DFT results

When Y<sub>2</sub>MgPd<sub>3</sub>Ge<sub>4</sub> (space group P-4m2) is calculated with r2SCAN, the electrons per atom (filled shells, Ge 4p) is 3.1 and the band centre from the Fermi level (filled shells, Ge 4p) is -3.10 eV.

We ran r2SCAN+rVV10 on C<sub>7</sub>H<sub>14</sub>Cl<sub>2</sub>N<sub>4</sub>O<sub>2</sub>Zn (space group P-1) and found that its volume is 10.0 Å³/atom.

When GdPaMn4Si4 (space group P4/mmm) is calculated with r2SCAN, the site moments (Gd) is 7.14 μB.

When ZrPd6Al (space group P4/mmm) is calculated with r2SCAN, the reflectance (450 nm) is 65 %, the reflectance (550 nm) is 61 %, the reflectance (633 nm) is 58 % and the reflectance (650 nm) is 59 %.

We ran r2SCAN on Zr<sub>5</sub>VRu<sub>4</sub> (space group P4/mmm) and found that its mean Bader charge (Zr) is 1.42 e, its mean Bader charge (V) is -0.57 e and its mean Bader charge (Ru) is -1.63 e.

When Co3NiN (space group Pm-3m) is calculated with r2SCAN, the elastic constant (C11) is 423 GPa, the elastic constant (C12) is 107 GPa and the elastic constant (C44) is 81.7 GPa.

When C<sub>18</sub>H<sub>12</sub>O<sub>14</sub>Y<sub>2</sub> (space group P-1) is calculated with r2SCAN+rVV10, the elastic constant (C24) is 6.6 GPa, the elastic constant (C25) is -8.9 GPa, the elastic constant (C26) is -10.5 GPa, the elastic constant (C34) is 21.3 GPa, the elastic constant (C35) is -12.2 GPa and the elastic constant (C36) is 5.7 GPa.

We ran r2SCAN on CeNiGa (space group Pnma) and found that its quadrupole coupling size (Ga) is 9.00 MHz and its highest NQR line (Ga) is 4.66 MHz.

We ran r2SCAN on SmCuP<sub>2</sub> (space group I4/mmm) (remark: metallic, and in good metals electrons carry most of the heat) and found that its bulk over shear modulus is 1.58, its longitudinal sound speed is 5.56 km/s, its transverse sound speed is 3.26 km/s, its mean sound speed is 3.61 km/s, its Debye temperature is 414 K and its minimum lattice thermal conductivity is 0.99 W/(m K).

We ran r2SCAN on HfNbNi<sub>2</sub>Si<sub>4</sub> (space group P4mm) and found that its volume is 14.2 Å³/atom.

When C<sub>18</sub>H<sub>6</sub>Ag<sub>2</sub>N<sub>14</sub> (space group P2<sub>1</sub>/c) is calculated with r2SCAN+rVV10, the energy above hull is 420 meV/atom, the cohesive energy is 5.33 eV/atom and the density is 2.23 g/cm³.

We ran r2SCAN+rVV10 on Sc<sub>2</sub>SnPo<sub>4</sub> (space group C2/m) and found that its electrons per atom (filled shells, Sc 3d) is 1.7, its band centre from the valence band top (filled shells, Sc 3d) is -2.33 eV, its electrons per atom (filled shells, Sn 5s) is 1.9, its band centre from the valence band top (filled shells, Sn 5s) is -6.49 eV, its electrons per atom (filled shells, Sn 5p) is 1.9 and its band centre from the valence band top (filled shells, Sn 5p) is -3.91 eV.